## cubic intermetallic ZrCo₅ in F4̄3m, no. 216, neutral cobalt antisite on the zirconium site, supercell of 24 atoms, under cobalt-rich conditions
PBEsol results
formation energy: 1.60 eV

## trigonal ZrVAt₆ in P3̄1m, no. 162, neutral zirconium interstitial, 24-atom cell, μi = μi(pure element)
rev-vdW-DF2 results
formation energy: 0.80 eV

## hexagonal GeSi₂ in P6₃/mmc, no. 194, neutral germanium vacancy, supercell of 36 atoms, under silicon-rich conditions
GAM results
remark: doubtful: it includes the strain energy of another functional's geometry
formation energy: 2.28 eV

## orthorhombic intermetallic Nb₄Ir₃Rh in Pmmm, no. 47, neutral iridium vacancy (next to 4 Ir and 8 Nb), 32-atom cell, μi = μi(pure element)
SOGGA results
remark: doubtful: it includes the strain energy of another functional's geometry
formation energy: 3.67 eV

## tetragonal intermetallic CuInSn in P4/nmm, no. 129, neutral copper antisite on the indium site, 24-atom cell, μi = μi(pure element)
PBEsol results
formation energy: 0.79 eV

## rhombohedral Ba₂AgO₆I in R3̄, no. 148, neutral silver antisite on the iodine site, 40-atom cell, μi = μi(pure element)
SevenNet-0 (machine-learned potential) results
formation energy: 4.54 eV

## triclinic In₅Ga₃As₄Sb₄ in P1, no. 1, neutral arsenic antisite on the gallium site (site 2 of 3), 32-atom cell, μi = μi(pure element)
vdW-DF3-opt2 results
remark: doubtful: it includes the strain energy of another functional's geometry
formation energy: 1.28 eV

## GST124, neutral germanium vacancy in a sheet, 28-atom cell, μi = μi(pure element)
PBEsol results
formation energy: 1.48 eV

## AgBiSBr2 in Cmcm, neutral Bi-on-Ag antisite, 30-atom cell, from the pure elements
LDA results
remark: doubtful: it includes the strain energy of another functional's geometry
formation energy: 0.63 eV

## monoclinic SnGe₅Te₆ in Pm, no. 6, neutral tellurium vacancy (site 1 of 4), 24-atom cell, μi = μi(pure element)
r²SCAN results
formation energy: 1.71 eV

## Na2BeGeAs2 in P3m1, neutral Ge interstitial, 54-atom cell, from the pure elements
r2SCAN+rVV10 results
remark: doubtful: it includes the strain energy of another functional's geometry
formation energy: 2.67 eV

## cubic barium strontium tin oxide Ba₄SrSn₃O₁₂ in Im3̄m, no. 229, neutral oxygen vacancy (next to 1 Sn), 40-atom cell, μi = μi(pure element)
SevenNet-0 (machine-learned potential) results
formation energy: -0.31 eV

## triclinic RbCdGeAs₂ in P1̄, no. 2, neutral arsenic vacancy (site 4 of 4), 40-atom cell, μi = μi(pure element)
HSE06 results
remark: doubtful: it includes the strain energy of another functional's geometry
formation energy: 1.77 eV

## tetragonal indium gallium nitride In₂Ga₃N₅ in I4̄m2, no. 119, neutral gallium interstitial, 50-atom cell, μi = μi(pure element)
HSE06 results
remark: doubtful: it includes the strain energy of another functional's geometry
formation energy: 6.03 eV

## orthorhombic potassium thorium copper sulfide KThCuS₃ in Cmcm, no. 63, neutral copper antisite on the sulfur site (5-fold site), 36-atom cell, μi = μi(pure element)
r²SCAN results
formation energy: 5.24 eV

## rhombohedral manganese tin sulfide Mn₃Sn₂S₂ in R3̄m, no. 166, neutral manganese vacancy, 28-atom cell, μi = μi(pure element)
MACE-MPA-0 (machine-learned potential) results
formation energy: 0.73 eV

## cubic Ti₄C₃N in Pm3̄m, no. 221, neutral titanium vacancy (next to 6 C), 32-atom cell, μi = μi(pure element)
LAK results
remark: doubtful: it includes the strain energy of another functional's geometry
formation energy: 7.94 eV

## cubic lanthanum aluminum oxide La₃AlO in Pm3̄m, no. 221, neutral hydrogen in an interstitial position, 40-atom cell, μi = μi(pure element)
HSE06 results
remark: doubtful: it includes the strain energy of another functional's geometry
formation energy: -0.21 eV

## tetragonal intermetallic La₂Ag₄InGa₃ in P4̄m2, no. 115, neutral gallium vacancy (4-fold site), 30-atom cell, μi = μi(pure element)
HSE06 results
remark: doubtful: it includes the strain energy of another functional's geometry
formation energy: 1.51 eV

## tetragonal intermetallic ScZrRuAg in P4mm, no. 99, neutral ruthenium vacancy, 32-atom cell, μi = μi(pure element)
r2SCAN-L results
remark: doubtful: it includes the strain energy of another functional's geometry
formation energy: 1.98 eV

## tetragonal Cd₅S₂Se₃ in I4̄m2, no. 119, neutral sulfur vacancy, 30-atom cell, μi = μi(pure element)
PET-OMAD-S (machine-learned potential) results
formation energy: 2.70 eV

## cubic intermetallic CaAgCu₄ in F4̄3m, no. 216, neutral silver antisite on the calcium site, 24-atom cell, μi = μi(pure element)
r²SCAN results
formation energy: 1.06 eV

## orthorhombic hafnium palladium silicide HfPdSi in Pnma, no. 62, neutral palladium antisite on the silicon site, 24-atom cell, μi = μi(pure element)
PBEsol results
formation energy: 2.06 eV

## quartz (silica) in P3₁21, no. 152, neutral oxygen vacancy, supercell of 27 atoms, under oxygen-rich conditions
r2SCAN+D4 results
remark: doubtful: it includes the strain energy of another functional's geometry
formation energy: 5.89 eV

## tetragonal tungsten ruthenium boride W₂RuB₂ in P4/mbm, no. 127, neutral boron vacancy, 30-atom cell, μi = μi(pure element)
PET-OMat-S (machine-learned potential) results
formation energy: 1.92 eV

## trigonal intermetallic Sr₃Mg₂Au₄Ga₂ in P3̄m1, no. 164, neutral strontium vacancy (next to 6 Au and 6 Ga), 44-atom cell, μi = μi(pure element)
r²SCAN results
formation energy: 3.17 eV

## tetragonal intermetallic SrY₃In₄ in P4/mmm, no. 123, neutral strontium vacancy, 32-atom cell, μi = μi(pure element)
PBEsol results
formation energy: 1.44 eV

## monoclinic intermetallic BaMg₇Al₅ in Cm, no. 8, neutral magnesium vacancy (next to 6 Al, 1 Ba and 7 Mg), 26-atom cell, μi = μi(pure element)
r²SCAN results
formation energy: 1.01 eV

## monoclinic Zn₆S₃SeTe₂ in Cm, no. 8, neutral zinc vacancy (site 6 of 6), 24-atom cell, μi = μi(pure element)
WC results
remark: doubtful: it includes the strain energy of another functional's geometry
formation energy: 2.53 eV

## triclinic SrAg₂SiSSe₃ in P1, no. 1, neutral selenium vacancy (site 1 of 3), 32-atom cell, μi = μi(pure element)
r²SCAN results
formation energy: 2.04 eV

## monoclinic intermetallic Sr₃Ag₂Ga₇ in C2/m, no. 12, neutral silver vacancy, 36-atom cell, μi = μi(pure element)
PET-MAD-S 1.6 (machine-learned potential) results
formation energy: 0.47 eV

## tetragonal Pt₂SSe in P4̄m2, no. 115, neutral sulfur vacancy, 32-atom cell, μi = μi(pure element)
MACE-MPA-0 (machine-learned potential) results
formation energy: 3.11 eV